Computed values

A (110) slab of NaCl-type scandium monobismuthide (8.4 Å film) was studied in DFT-PBEsol, where its workfunction equals 4.06 eV.

Within optB88-vdW, a (010) slab of Si$_{2}$GeC in Cm (8.6 Å film) is found to have a workfunction of 4.57 eV.